DFT results

Crystal	Functional	Remark	Result
I4/mmm Ba4Sb2O(001) on Fm-3m Cs2PbCl6(100)	r²SCAN+rVV10	-	work of separation 0.347 J/m²; shortest distance across 2.86 Å; interface dipole -1.23 eV
hexagonal Ru (0001) covered by B2 NdCd (111)	r²SCAN+rVV10	-	work of separation 3.10 J/m²; shortest distance across 2.48 Å; contact potential -2.61 eV
trigonal Pr2O2S (01-11) covered by orthorhombic AlInN2 (100) [wurtzite (11-20)]	r²SCAN+rVV10	-	work of separation 1.68 J/m²; shortest distance across 1.81 Å; interface dipole 1.30 eV
face-centered cubic Al (111) covered by hexagonal Cr2AlC (0001)	r²SCAN+rVV10	-	work of separation 5.07 J/m²; shortest distance across 2.61 Å; contact potential 0.634 eV
interface between Pt3Sn (111) and LaOBr (001) (matlockite type)	r²SCAN+rVV10	this method failed a lab check: a work of adhesion's change between two substrates	work of separation 0.370 J/m²; work of adhesion (at most twice the metal's surface energy) 0.367 J/m²; contact angle 142 degrees
hexagonal Zr5Al3C (10-11) covered by body-centered cubic Na (110), lattice match 2	r²SCAN+rVV10	-	work of separation 1.16 J/m²; shortest distance across 2.46 Å; contact potential -0.824 eV
tetragonal Ba2Nb5O9 (001) covered by hexagonal Mg (0001)	r²SCAN+rVV10	-	work of separation 1.08 J/m²; shortest distance across 2.02 Å; contact potential 0.749 eV
cubic GaN (110) covered by cubic ZrC (100)	r²SCAN+rVV10	this method failed a lab check: work of separation	work of separation 1.19 J/m²
P63/mmc Li3As(0001) on P63/m Si3N4(0001), fit 2	r²SCAN+rVV10	-	work of separation 2.52 J/m²; shortest distance across 1.85 Å; interface dipole -2.75 eV
Fm-3m Ag(111) on P-31c Ti6O(0001)	r²SCAN+rVV10	-	work of separation 3.39 J/m²; shortest distance across 2.85 Å; contact potential -0.190 eV
Pn-3m SiC2N4(110) on F-43m ZnSe(110)	r²SCAN+rVV10	-	work of separation 0.787 J/m²; shortest distance across 2.00 Å; interface dipole 0.280 eV
rhombohedral RbLuO2 (10-14) covered by calcium ferrite-type SrIn2O4 (101), lattice match 2	r²SCAN+rVV10	-	work of separation 1.41 J/m²; shortest distance across 2.13 Å; interface dipole 2.78 eV